Simulation summary

Task: estimate the rev-vdW-DF2//r²SCAN+rVV10 result for clean monoclinic ZrO2(-111) substrate after SF6 adsorption (molecularly adsorbed at 0.75 per nm²) (remark: not checked against measurements).
Answer: E_ad (negative values indicate attraction to the surface) -0.28 eV

Task: estimate the optB88-vdW//rev-vdW-DF2 result for RuCp2 adsorbed on Al-terminated RuAl(100) (remark: the same calculation in rev-vdW-DF2 missed its lab check).
Answer: adsorption energy, with more negative values meaning stronger binding -0.65 eV and formation energy referenced to solid Ru and gas-phase CH4 and H2 11.33 eV

Task: estimate the RPA+rSE@PBEsol//r²SCAN+rVV10 result for NH3 adsorbed on α-quartz SiO2(10-10) with 7.6 vicinal silanols per nm² (molecularly adsorbed at 0.76 per nm²) (remark: the same calculation in CCSD(T)-corrected RPA+rSE missed its lab check).
Answer: E_ad (negative values indicate attraction to the surface) -0.68 eV

Task: estimate the r²SCAN+rVV10 result for CHF3 adsorbed on bare α-Al2O3(0001) (coverage 0.73 per nm², intact) (remark: not checked against measurements).
Answer: E_ad (negative values indicate attraction to the surface) -0.84 eV

Q: What does optB88-vdW//rev-vdW-DF2 give for CH2CHCCH surface species on an Al3Ta(110) slab with aluminum termination (remark: the same calculation in rev-vdW-DF2 missed its lab check)?
A: The adsorption energy, with more negative values meaning stronger binding is -2.11 eV and the formation energy referenced to gas-phase CH4 and H2 is 4.68 eV.

Task: estimate the rev-vdW-DF2 result for O3 adsorbed on TiN(111) terminated by a NH monolayer that continues the N sublattice (molecularly adsorbed at 1.08 per nm²) (remark: not checked against measurements; an idealized termination; at best metastable, as a reacted form is lower in r2SCAN+rVV10; a bond of the surface opens).
Answer: E_ad (negative values indicate attraction to the surface) -2.60 eV

Task: estimate the r²SCAN+rVV10 result for O2 adsorbed on Co(0001) bearing a monolayer H overlayer in fcc hollows (molecularly adsorbed at 1.19 per nm²) (remark: not checked against measurements; at best metastable, as a reacted form is lower in r2SCAN+rVV10).
Answer: E_ad (negative values indicate attraction to the surface) -0.13 eV

Task: estimate the r²SCAN+rVV10 result for MeOH adsorbed on bare wurtzite ZnO(10-10) (molecularly adsorbed at 0.75 per nm²).
Answer: E_ad (negative values indicate attraction to the surface) -1.44 eV

Q: What does optB88-vdW//rev-vdW-DF2 give for a SiBr2Cl2 surface species on tetragonal MoSi2(110) with Mo and Si in the outermost layer (remark: the same calculation in rev-vdW-DF2 missed its lab check)?
A: The adsorption energy, with more negative values meaning stronger binding is -2.31 eV and the E_f (vs. HCl(g), SiH4(g), HBr(g), H2(g)) is -5.47 eV.

Q: What does ωB97M-V//r²SCAN+rVV10 give for NH2 adsorbed on Si(100)-(2×1), with one H on each dimer atom (coverage 0.85 per nm², intact) (remark: not checked against measurements; at best metastable, as a reacted form is lower in r2SCAN+rVV10; a bond of the surface opens)?
A: The E_ad (negative values indicate attraction to the surface) is -1.76 eV.

Task: estimate the RPA+rSE@PBEsol//r²SCAN+rVV10 result for AlMe2Cl adsorbed on amorphous Si3N4 with 4.3 F and 4.3 NH per nm² (molecularly adsorbed at 0.86 per nm²) (remark: not checked against measurements; one small patch, and a learned potential made the glass; counts from the monomer, though the vapour can be largely dimers; the surface is metastable, as it has a lower form).
Answer: E_ad (negative values indicate attraction to the surface) -1.25 eV

Q: What does rev-vdW-DF2 give for HCl surface species on a NbSi2(10-12) slab with silicon termination (remark: this method missed its lab check)?
A: The adsorption energy, with more negative values meaning stronger binding is -0.23 eV.

Q: What does r²SCAN+rVV10//rev-vdW-DF2 give for CH3CHCHC(CH3)O adsorbed on Mo(110) (remark: the same calculation in rev-vdW-DF2 missed its lab check)?
A: The adsorption energy, with more negative values meaning stronger binding is -3.42 eV and the formation energy taking CH4(g), H2O(g) and H2(g) as reference states is 2.66 eV.

Task: estimate the r²SCAN+rVV10//rev-vdW-DF2 result for H2O adsorbate on the aluminum-terminated (001) face of θ-CuAl2 (remark: the same calculation in rev-vdW-DF2 missed its lab check).
Answer: adsorption energy, with more negative values meaning stronger binding -0.69 eV

Q: What does vdW-DF2 give for MoO2Cl2 on O-precovered Ru(0001) (quarter monolayer, hcp hollows, 2×2 periodicity) (molecularly adsorbed at 0.99 per nm²) (remark: not checked against measurements; at best metastable, as a reacted form is lower in r2SCAN+rVV10)?
A: The E_ad (negative values indicate attraction to the surface) is -1.13 eV.

Q: What does rev-vdW-DF2//r²SCAN+rVV10 give for Cl2 on the unhydroxylated, clean rutile TiO2(110) slab (molecularly adsorbed at 0.87 per nm²) (remark: not checked against measurements; depends on the slab's thickness)?
A: The E_ad (negative values indicate attraction to the surface) is -0.46 eV.

Q: What does HSE06-D3//r²SCAN+rVV10 give for AlEt3 adsorbed on fluorinated monoclinic HfO2(001), with 7.6 bridging F per nm² (coverage 0.95 per nm², intact) (remark: not checked against measurements; one of several forms of this termination; counts from the monomer, though the vapour can be largely dimers; the surface is metastable, as it has a lower form)?
A: The E_ad (negative values indicate attraction to the surface) is -2.16 eV.

Q: What does rev-vdW-DF2 give for HfF4 on a (2×1)-O overlayer at threefold hollows on W(110), θ_O = 1/2 ML (molecularly adsorbed at 0.88 per nm²) (remark: not checked against measurements)?
A: The E_ad (negative values indicate attraction to the surface) is -1.27 eV.

Q: What does ωB97M-V//r²SCAN+rVV10 give for SiH4 on a GaN(10-10) slab terminated by one NH2 per top Ga atom and one H per top N atom (molecularly adsorbed at 1.01 per nm²) (remark: not checked against measurements)?
A: The E_ad (negative values indicate attraction to the surface) is -0.31 eV.

Q: What does ωB97M-V//r²SCAN+rVV10 give for adsorbed H2S on amorphous InGaZnO4 at an OH coverage of 6.9 groups per nm² (molecularly adsorbed at 0.86 per nm²) (remark: not checked against measurements; one small patch, and a learned potential made the glass; the surface is metastable, as it has a lower form; at best metastable, as a reacted form is lower in r2SCAN+rVV10)?
A: The E_ad (negative values indicate attraction to the surface) is -0.50 eV.

Task: estimate the RPBE//rev-vdW-DF2 result for H2 on the (111) surface of platinum (remark: the same calculation in rev-vdW-DF2 missed its lab check).
Answer: adsorption energy, with more negative values meaning stronger binding 0.04 eV

Q: What does RPBE//rev-vdW-DF2 give for HF adsorbed on Ni/Si-terminated NiSi(111) (remark: the same calculation in rev-vdW-DF2 missed its lab check)?
A: The adsorption energy, with more negative values meaning stronger binding is -0.06 eV.

Q: What does RPBE//rev-vdW-DF2 give for cyclo[CH2CH2CH2CH2CH2] adsorbed on Mo/N-terminated β-Mo2N(001) (remark: the same calculation in rev-vdW-DF2 missed its lab check)?
A: The adsorption energy, with more negative values meaning stronger binding is 0.33 eV and the formation energy referenced to gas-phase CH4 and H2 is 4.43 eV.

Task: estimate the optB88-vdW//rev-vdW-DF2 result for Ir(EtCp)(chd) adsorbed on Ir(111) precovered with 7.4 O per nm² (1.61 nm² cell, chd: 1,3-cyclohexadiene) (remark: the same calculation in rev-vdW-DF2 missed its lab check on clean surfaces; includes a transfer of charge that depends on the cell, and is probably overstated; an adsorbed state may be short-lived).
Answer: adsorption energy, with more negative values meaning stronger binding -1.45 eV